Task: estimate the DFT (LDA) result for SrBi2O6 (space group P-31m) (at 6 GPa).
Answer: calculated smallest valence-to-conduction band gap at the same k-point 1.667 eV